Simulation summary

- RuNi3Si8 (Cmmm), -1% biaxial strain in the (001) plane: DFT (PBEsol) electronic DOS in a window of about ±0.4 eV centered on the Fermi energy 0.236 states/eV per atom, strain energy 2.302 meV/atom, mean biaxial stress (tension positive) -2.794 GPa
- PbSi5C5Sn (P3m1), at 1 GPa: DFT-LDA (remark: doubtful) electronic DOS in a window of about ±0.4 eV centered on the Fermi energy 0.125 states/eV per atom
- CrTiNbN3 (P-3m1): rSCAN electronic DOS in a window of about ±0.4 eV centered on the Fermi energy 0.389 states/eV per atom, spin polarization near the Fermi level -3.19 %, largest local magnetic moment (spin contribution) 2.536 Bohr magnetons
- orthorhombic Mo₂VReS₈ (Pmm2, no. 25), +2.4% biaxial strain in the (010) plane, other dimensions held: r²SCAN+D3(BJ) electronic DOS in a window of about ±0.4 eV centered on the Fermi energy 0.355 states/eV per atom, strain energy 14.65 meV/atom, mean biaxial stress (tension positive) 5.685 GPa
- cubic perovskite BaFeO₃, no spin: r2SCAN meta-GGA (remark: doubtful) electronic DOS in a window of about ±0.4 eV centered on the Fermi energy 1.110 states/eV per atom
- orthorhombic HfTi₂MoO₈ (Cmmm, no. 65): DFT (PBE) electronic DOS in a window of about ±0.4 eV centered on the Fermi energy 0.302 states/eV per atom, spin polarization near the Fermi level 63.26 %, largest local magnetic moment (spin contribution) 1.216 Bohr magnetons
- monoclinic HfTi₅N₆ (P2/m, no. 10): MS2 electronic DOS in a window of about ±0.4 eV centered on the Fermi energy 0.391 states/eV per atom
- cubic FeNi₂Te₄ (Fd-3m, no. 227): DFT (PBE) electronic DOS in a window of about ±0.4 eV centered on the Fermi energy 0.607 states/eV per atom
- monoclinic CrMnV₂O₈ (C2/m, no. 12), +0.5% biaxial strain in the (001) plane: DFT-LDA electronic DOS in a window of about ±0.4 eV centered on the Fermi energy 0.353 states/eV per atom, spin polarization near the Fermi level 33.80 %, largest local magnetic moment (spin contribution) 3.331 Bohr magnetons, strain energy 0.382 meV/atom, mean biaxial stress (tension positive) 1.237 GPa
- hexagonal Ti₆AlSiC₄ (P-6m2, no. 187): DFT (PBEsol) electronic DOS in a window of about ±0.4 eV centered on the Fermi energy 0.309 states/eV per atom
- Co2Si-type dinickel germanide, +1% biaxial strain in the (100) plane: DFT (PBE) electronic DOS in a window of about ±0.4 eV centered on the Fermi energy 0.513 states/eV per atom, strain energy 1.530 meV/atom, mean biaxial stress (tension positive) 2.268 GPa
- monoclinic TaW₅N₆ (Cm, no. 8): DFT (PBE) electronic DOS in a window of about ±0.4 eV centered on the Fermi energy 0.476 states/eV per atom
- orthorhombic MoFe (Cmmm, no. 65): DFT (PBEsol) electronic DOS in a window of about ±0.4 eV centered on the Fermi energy 0.853 states/eV per atom, largest local magnetic moment (spin contribution) 2.033 Bohr magnetons
- monoclinic Ta₅NbRu₆ (C2/m, no. 12), at 6 GPa: DFT (PBEsol) electronic DOS in a window of about ±0.4 eV centered on the Fermi energy 0.849 states/eV per atom
- orthorhombic NbV₃O₈ (Cmmm, no. 65): optB88-vdW+U electronic DOS in a window of about ±0.4 eV centered on the Fermi energy 0.137 states/eV per atom, spin polarization near the Fermi level 98.09 %, largest local magnetic moment (spin contribution) 1.401 Bohr magnetons
- tetragonal Ti₃TaNb₄Ru₈ (P4mm, no. 99): PBE+SOC electronic DOS in a window of about ±0.4 eV centered on the Fermi energy 0.779 states/eV per atom
- hexagonal Ti₆SeS₅ (P-6m2, no. 187), -0.75% biaxial strain in the (0001) plane: PW91 electronic DOS in a window of about ±0.4 eV centered on the Fermi energy 0.535 states/eV per atom
- orthorhombic NbMoSi₄ (Cmme, no. 67): optB88-vdW electronic DOS in a window of about ±0.4 eV centered on the Fermi energy 0.295 states/eV per atom
- trigonal Ru₆Ir (P-3m1, no. 164), at 3 GPa: DFT (PBE) electronic DOS in a window of about ±0.4 eV centered on the Fermi energy 0.818 states/eV per atom
- monoclinic ordered W₀.₅Mo₀.₅Te₂ (P2₁/m, no. 11): DFT (PBE) electronic DOS in a window of about ±0.4 eV centered on the Fermi energy 0.326 states/eV per atom
- orthorhombic H₂MnFeO₄ (Pmc2₁, no. 26), at 4 GPa: r2SCAN meta-GGA electronic DOS in a window of about ±0.4 eV centered on the Fermi energy 0.233 states/eV per atom, spin polarization near the Fermi level -100 %, largest local magnetic moment (spin contribution) 3.976 Bohr magnetons
- monoclinic ordered PtNi₃Ge₀.₅Si₃.₅ (Pm, no. 6), -2% biaxial strain in the (001) plane: DFT-LDA electronic DOS in a window of about ±0.4 eV centered on the Fermi energy 0.327 states/eV per atom
- trigonal Ge₂Si₉C (P3m1, no. 156), +0.8% biaxial strain in the (0001) plane: GFN1-xTB (tight binding) electronic DOS in a window of about ±0.4 eV centered on the Fermi energy 0.161 states/eV per atom, strain energy 1.659 meV/atom, mean biaxial stress (tension positive) 1.522 GPa
- orthorhombic ordered Si₁.₅Ge₀.₅C (Cmc2₁, no. 36): PBE+D3 electronic DOS in a window of about ±0.4 eV centered on the Fermi energy 0.171 states/eV per atom